We ran DFT (PBE) on the (010) surface of copper gallium aluminum oxide Cu<sub>2</sub>GaAlO<sub>4</sub> in C2/m (4.4 Å film) and found that its CBM depth below vacuum is 3.95 eV. When ordered AlAs<sub>0.5</sub>Sb<sub>0.5</sub> in P3m1 is calculated with DFT (PBEsol), the heat of formation is -0.23 eV atom⁻¹. We ran PBE+D3(BJ) on ordered Zn<sub>0.5</sub>Hg<sub>0.5</sub>Te in R3m (remark: doubtful: it includes the strain energy of another functional's geometry) and found that its heat of formation is -0.20 eV atom⁻¹. When CuYOTe in P3m1 is calculated with MACE-MPA-0 (machine-learned potential) (remark: without LO-TO splitting), the highest-frequency Γ mode without LO–TO splitting is 291 1/cm. When the (001) surface of scandium indium nitride Sc<sub>2</sub>InN<sub>3</sub> in Immm (19.2 Å film) is calculated with DFT (PBEsol), the CBM depth below vacuum is 3.32 eV. We ran r2SCAN meta-GGA on arsenic incorporated on the oxygen sublattice (next to 1 S) in a sheet of ZrHfSeS<sub>3</sub>O<sub>2</sub> (under -2% of biaxial strain in its plane, 25% As) (remark: doubtful: the moment doesn't fit the electron count, so bands are partly filled on this k-mesh) and found that its net spin magnetization integrated over the cell is 0.870 μB and its maximum atom-resolved spin moment is 0.210 μB. We ran DFT-LDA on the (110) surface of TiCoBi in F-43m (10.5 Å film) and found that its ionisation energy is 4.46 eV. We ran HSE06@PBE on the (110) surface of theta-alumina (5.7 Å film) and found that its CBM depth below vacuum is 2.84 eV. When Al2O3 (amorphous) is measured, the electron affinity is 3 eV. We ran BLYP on the lanthanum osmium silicide LaOs<sub>2</sub>Si<sub>2</sub> in I4/mmm and found that its calculated E<sub>gap</sub> is 0.00 eV. When a two-dimensional (2D) nanosheet of cobalt chloride in P-3m1 (2 layers) is calculated with rev-vdW-DF2, the ionisation energy is 6.39 eV. When ScLuPCl in R3m is calculated with WC, the near-Fermi-level density of states (DOS, window half-width ≈ 0.2 eV) is 0.406 states/eV per atom and the mean Fermi velocity ⟨v<sub>F</sub>⟩ is 4.447 10⁵ m/s. When the (001) surface of C49 TiSi2 in Cmcm (5.3 Å film) is calculated with DFT-LDA, the near-Fermi-level density of states (DOS, window half-width ≈ 0.2 eV) is 0.466 states/eV per atom. When the yttrium scandium aluminum nitride YSc<sub>3</sub>Al<sub>2</sub>N<sub>6</sub> in P3m1 is calculated with TPSS, the calculated widest band gap in the vicinity of the Fermi level is 0.260 eV and the calculated electronic gap between occupied and empty levels is 0.260 eV. When a two-dimensional (2D) nanosheet of BiSn<sub>2</sub>Sb<sub>3</sub>Te<sub>8</sub> in Cm (2 layers) is calculated with rev-vdW-DF2, the average nearest-neighbor distance ⟨d<sub>NN</sub>⟩ is 3.073 angstrom, the distance between the outermost atomic planes is 25.09 angstrom and the mean layer spacing is 13.91 angstrom. When the lanthanum yttrium silicide LaYSi in I4/mmm is calculated with optB88-vdW, the near-Fermi-level density of states (DOS, window half-width ≈ 0.2 eV) is 1.279 states/eV per atom. When a neutral O vacancy (4-fold site) in CaIrO3 in Cmcm (30-atom cell) is calculated with SCAN (remark: doubtful), the net spin magnetization integrated over the cell is 5.528 μB. When a neutral S vacancy (Vac_S) (next to 3 Sc) in trigonal ScVS2Se2 in P3m1 (supercell size: 24 atoms, reference: pure elements) is calculated with MACE-MPA-0 (machine-learned potential) (remark: doubtful: it includes the strain energy of another functional's geometry), the E<sub>form</sub> is 0.68 eV. We ran DFT (PBEsol) on the (010) surface of ordered In<sub>0.5</sub>Al<sub>0.5</sub>N in Cm (5.0 Å film) and found that its calculated direct gap E<sub>g</sub>,dir is 0.810 eV. When In0.5Al0.5N (alloy, wurtzite, P63mc) is measured, the optical gap is 2.56 eV (film, sputtered on sapphire, degenerate n-type 10^20-10^21 cm-3, Burstein-Moss shifted). We ran PET-OMat-S+D3(BJ) (machine-learned potential) on neutral hydrogen at an interstitial site in hafnium tin selenide HfSnSe<sub>4</sub> in P-3m1 (24-atom cell, from the pure elements) and found that its E<sub>form</sub> is 0.53 eV. We ran DFT (PBEsol) on a neutral Ge-on-Si antisite in HfGeSi4N8 in I-4 (28-atom cell, from the pure elements) and found that its E<sub>form</sub> is 2.29 eV. We ran MACE-MPA-0 (machine-learned potential) on LiOsO3 in R-3c and found that its average volume per atom is 10.0 A^3/atom. We ran DFT (PBE) on a neutral nitrogen-site vacancy (site 2 of 3) in ordered Ta<sub>0.2</sub>Nb<sub>0.8</sub>N in P-6m2 (40-atom cell) and found that its mean radial shift ⟨Δr⟩ of the defect's first neighbours (negative if inward) is 0.015 angstrom and its maximum displacement of a host atom from its unrelaxed position is 0.022 angstrom. When the (11-20) surface of Li<sub>2</sub>Mg<sub>4</sub>CoAu intermetallic in R-3m (11.3 Å film) is calculated with rev-vdW-DF2, the near-Fermi-level density of states (DOS, window half-width ≈ 0.2 eV) is 0.555 states/eV per atom. We ran r²SCAN+SOC on Pb<sub>2</sub>Cs<sub>2</sub>Cl<sub>3</sub>Br<sub>3</sub> in Pmmm (remark: doubtful: it includes the strain energy of another functional's geometry) and found that its heat of formation is -1.62 eV atom⁻¹.